## disilicon dinitride oxide (Si2N2O) (space group No. 36), C_N–C_N complex, ground-state configuration in each charge state
DFT-r2SCAN results
remark: not checked against measurements
V_rel (q = 0): 9.5 Å³

## alpha-quartz SiO2 (space group P3221), Zr on Si's site next to interstitial F, in its lowest form at each charge
DFT-HSE06 results
remark: not checked against measurements
relaxation volume for q = -1, E_F at the VBM: 50.2 Å³
relaxation volume for q = -1, E_F at the CBM: 33.4 Å³
strain derivative of the defect formation energy, dE_f/dε, for biaxial tension in the (001) plane, q = -1, E_F at the VBM: -240 meV/%
minimum ∂E_form/∂ε over orientations, uniaxial tension along [100] with lateral relaxation, charge state -1, Fermi level at E_v: -161 meV/%
max. dE_f/dε over orientations (uniaxial stress ∥ [100], tensile ε > 0, q = -1, E_F = E_VBM): -71 meV/%

## 3C-silicon carbide, N_C–V_Si complex, ground-state configuration in each charge state
DFT-r2SCAN results
remark: the spin is unsure; not checked against measurements
relaxation volume for q = -1, E_F at the VBM: -0.3 Å³
relaxation volume for q = -1, E_F at the CBM: 0.2 Å³
strain derivative of the defect formation energy, dE_f/dε, for biaxial tension in the (001) plane, q = -1, E_F at the VBM: 6 meV/%
minimum ∂E_form/∂ε over orientations, uniaxial tension along [110] with lateral relaxation, charge state -1, Fermi level at E_v: -29 meV/%
max. dE_f/dε over orientations (uniaxial stress ∥ [110], tensile ε > 0, q = -1, E_F = E_VBM): 35 meV/%

## α-gallium nitride, Li_Ga–Sn_Ga complex, ground-state configuration in each charge state
DD-r²SCAN results
remark: the spin is unsure; not checked against measurements
relaxation volume for q = +1, E_F at the VBM: 9.4 Å³
relaxation volume for q = +1, E_F at the CBM: 15.4 Å³
strain derivative of the defect formation energy, dE_f/dε, for biaxial tension in the (001) plane, q = +1, E_F at the VBM: -221 meV/%
minimum ∂E_form/∂ε over orientations, uniaxial tension along [100] with lateral relaxation, charge state +1, Fermi level at E_v: -78 meV/%
max. dE_f/dε over orientations (uniaxial stress ∥ [100], tensile ε > 0, q = +1, E_F = E_VBM): -67 meV/%

## magnesium oxide (MgO) (space group No. 225), Sc_Mg–H_i complex, ground-state configuration in each charge state
DFT-r2SCAN results
remark: the pair may not be bound; not checked against measurements
relaxation volume for q = +2, E_F at the VBM: 11.2 Å³
relaxation volume for q = +2, E_F at the CBM: 30.8 Å³
strain derivative of the defect formation energy, dE_f/dε, for biaxial tension in the (001) plane, q = +2, E_F at the VBM: -162 meV/%
minimum ∂E_form/∂ε over orientations, uniaxial tension along [110] with lateral relaxation, charge state +2, Fermi level at E_v: -96 meV/%
max. dE_f/dε over orientations (uniaxial stress ∥ [110], tensile ε > 0, q = +2, E_F = E_VBM): -58 meV/%

## c-silicon, Au_Si–Se_Si complex, ground-state configuration in each charge state
DFT-HSE06 results
relaxation volume for q = -1, E_F at the VBM: 7.9 Å³
relaxation volume for q = -1, E_F at the CBM: 10.8 Å³
strain derivative of the defect formation energy, dE_f/dε, for biaxial tension in the (001) plane, q = -1, E_F at the VBM: -61 meV/%
minimum ∂E_form/∂ε over orientations, uniaxial tension along [110] with lateral relaxation, charge state -1, Fermi level at E_v: -33 meV/%
max. dE_f/dε over orientations (uniaxial stress ∥ [110], tensile ε > 0, q = -1, E_F = E_VBM): -24 meV/%

## alpha-quartz germanium dioxide, Br_i, at the global minimum of its migration energy profile
DFT-PBEsol results
remark: not checked against measurements
relaxation volume for q = +1, E_F at the VBM: 26.4 Å³
relaxation volume for q = +1, E_F at the CBM: 31.4 Å³

## c-boron nitride, C_B–Mg_B complex, ground-state configuration in each charge state
DFT-r2SCAN results
remark: not checked against measurements
relaxation volume for q = +1, E_F at the VBM: 8.7 Å³
relaxation volume for q = +1, E_F at the CBM: 9.2 Å³
biaxial strain coefficient of the defect formation energy ((001) plane, tensile positive), lowest value over all orientations, charge state +1, Fermi energy at the valence-band edge: -385 meV/%
maximum dE_f/dε over defect orientations for biaxial tensile strain in the (001) plane, q = +1, E_F at the VBM: -308 meV/%
minimum ∂E_form/∂ε over orientations, uniaxial tension along [110] with lateral relaxation, charge state +1, Fermi level at E_v: -203 meV/%
max. dE_f/dε over orientations (uniaxial stress ∥ [110], tensile ε > 0, q = +1, E_F = E_VBM): -144 meV/%

## A-lanthanum oxide, Hf_La–N_O complex, ground-state configuration in each charge state
DFT-HSE06 results
remark: an unsure charge correction; not checked against measurements
relaxation volume for q = +3, E_F at the VBM: 4.3 Å³
relaxation volume for q = +3, E_F at the CBM: 6.8 Å³

## diamond-cubic germanium (space group No. 227), Tc_Ge, ground-state configuration in each charge state
DFT-HSE06 results
V_rel (q = 0): -0.5 Å³
lowest (most negative or least positive) strain derivative of the formation energy among defect orientations, (001) biaxial tension, q = 0: -2 meV/%
biaxial strain coefficient of the defect formation energy ((001) plane, tensile positive), highest value over all orientations, charge state 0: 13 meV/%
rate of change of the formation energy with uniaxial-stress tensile strain along [110], q = 0, lowest value over orientations: -1 meV/%
dE_f/dε for uniaxial stress ∥ [110] (ε > 0 in tension, q = 0, max. over orientations): 6 meV/%

## sapphire (alumina), Mg_Al–N_O complex, ground-state configuration in each charge state
DD-r²SCAN results
remark: not checked against measurements
relaxation volume for q = +1, E_F at the VBM: 8.3 Å³
relaxation volume for q = +1, E_F at the CBM: 16.3 Å³

## cubic yttrium oxide, Al_Y–Hf_Y complex, ground-state configuration in each charge state
DFT-r2SCAN results
remark: not checked against measurements
V_rel (q = 0): -14.0 Å³

## cubic gallium antimonide, Cu_Ga, ground-state configuration in each charge state
DFT-r2SCAN results
remark: not checked against measurements
relaxation volume for q = -2, E_F at the VBM: -8.5 Å³
relaxation volume for q = -2, E_F at the CBM: -53.7 Å³
strain derivative of the defect formation energy, dE_f/dε, for biaxial tension in the (001) plane, q = -2, E_F at the VBM: 32 meV/%
slope of defect formation energy vs. tensile strain, uniaxial stress along [110], charge -2, Fermi level at the valence band edge: 16 meV/%

## baddeleyite (zirconia), Ca_Zr–V_O complex, ground-state configuration in each charge state
DFT-HSE06 results
remark: not checked against measurements
V_rel (q = 0): 4.7 Å³
rate of change of formation energy with (001) in-plane biaxial tensile strain at charge 0: -85 meV/%
strain coefficient of the formation energy for uniaxial stress along [100], tension positive, charge state q = 0: -33 meV/%

## theta-TaN (space group P-6m2), Sn on Ta's site next to a vacancy of Ta, in the lowest form on its migration path
DFT-PBEsol results
remark: a rival form or path lies close; not checked against measurements
V_rel: 1.6 Å³

## ZB gallium arsenide, Si_Ga–V_As complex, ground-state configuration in each charge state
DFT-r2SCAN results
remark: the pair may not be bound
relaxation volume for q = +2, E_F at the VBM: 4.0 Å³
relaxation volume for q = +2, E_F at the CBM: 39.4 Å³
strain derivative of the defect formation energy, dE_f/dε, for biaxial tension in the (001) plane, q = +2, E_F at the VBM: -21 meV/%
minimum ∂E_form/∂ε over orientations, uniaxial tension along [110] with lateral relaxation, charge state +2, Fermi level at E_v: -13 meV/%
max. dE_f/dε over orientations (uniaxial stress ∥ [110], tensile ε > 0, q = +2, E_F = E_VBM): -7 meV/%